Calculated properties

With HSE06 hybrid DFT, we obtain for the (010) surface of monoclinic YMoN3 (P21/m, No. 11) (3.6 Å thick layer) a valence band maximum below the vacuum level of 4.90 eV. With DFT (PBEsol), we obtain for Al_Ga (next to 1 Ga, 1 S and 2 Te) in a sheet of Ga3TeSeS (8.33% Al-doped) (remark: doubtful) a valence band maximum below the vacuum level of 5.23 eV.